Formula & Symmetry & Case & Theory & Result \\
\hline
Cu & Fm-3m, cubic & iron replacing copper at the pure edge (1/2)⟨110⟩ dislocation, Burgers vector 1/2⟨110⟩, line along ⟨112⟩, glide plane (111), one defect per 8.7 Å of line & PBEsol & distance from Fe to its nearest atom (at the core) 2.49 Å; Löwdin charge of Fe (at the core) 0.15 e; Hirshfeld moment of Fe (at the core) 2.63 μB; distance of its best site from the core's centre 5.2 Å; excess Voronoi volume of its best site in the clean core 3.7 % \\
Si & Fd-3m, cubic & Fe substituting for Si at the 90° Shockley partial, Burgers vector 1/6⟨112⟩, line along ⟨110⟩, glide plane (111), core structure: glide set, with the double-period reconstruction, one defect per 15.4 Å of line & r2SCAN & distance from Fe to its nearest atom (in the bulk, charge -1) 2.37 Å; Löwdin charge of Fe (in the bulk, charge -1) 0.96 e; Hirshfeld moment of Fe (in the bulk, charge -1) 3.45 μB \\